Computed values

Calculations on Ag substituting for Pt (site 1 of 2) in RhPt4Cu7 (P-3m1) (25% Ag) with r²SCAN yield a density of states N(E) averaged over approximately EF ± 0.4 eV of 0.493 states/eV per atom. Calculations on the pseudobrookite-type Sc2TiO5 (010) surface (10.2 Å slab) with r2SCAN+D3(BJ) yield a surface energy of 1.4 J/m². Calculations on La2Ag3Ni (Pmm2, No. 25) with GGA-PBEsol yield a calculated electronic band gap of 0.0 eV. Calculations on MnFeIr4Ga8 (C2/m, No. 12) with PET-OMat-S (machine-learned potential) yield a formation energy per atom of -0.4 eV atom⁻¹.